DFT results

Within r²SCAN+U, V<sub>4</sub>Mn<sub>2</sub>Ba<sub>3</sub>O<sub>14</sub>F<sub>2</sub> (C2/m) is found to have a theoretical minimum direct energy gap of 2.90 eV. Within r²SCAN, InCoLa<sub>6</sub> (C2/m) is found to have a bulk resistivity times mean free path along the axis where the product is largest of 30.4 ×10⁻¹⁶ Ω m².